Calculated properties

formula, symmetry, case, functional, surface energy [J/m²]
CsCuS4, P212121, "(001) surface, ending in Cs over S", r2SCAN+rVV10, 0.24
cubic zirconium trialuminide(110) slab, -, terminated by half a plane of ZrAl over 2 Al, r2SCAN meta-GGA, 1.45
monoclinic Mo2YCsO8(100) slab, P2/c, terminated by half a plane of Cs over O, r2SCAN meta-GGA, 0.20
rhombohedral BCAO (BaCo2(AsO4)2), R-3, "(01-15) facet, terminated by O over O", r2SCAN+U, 0.68